{"compound": "HfF4/a-SiO2 (dried surface, strained exposed Si, 1.4 free OH nm⁻²)", "system": "coverage 0.69 per nm², reacted: split into HfF2 (on O) and 2 × F (on Si), 2 Hf-F bonds opened", "method": "HSE06-D3//r2SCAN+rVV10", "remark": "the same calculation in r2SCAN+rVV10 missed its lab check; one small patch, and a learned potential made the glass; the surface is metastable, as it has a lower form; other products may be lower", "reactive adsorption energy relative to the gas-phase molecule (negative = exothermic) [eV]": -4.67}
{"compound": "XeF2 adsorbed on Si(100)-(2×1), with one Cl on each dimer atom", "system": "coverage 0.85 per nm², reacted: split into Xe (unbound) and 2 × F (on Si), 2 Xe-F bonds opened", "method": "rev-vdW-DF2//r2SCAN+rVV10", "remark": "not checked against measurements; other products may be lower", "reactive adsorption energy relative to the gas-phase molecule (negative = exothermic) [eV]": -5.78}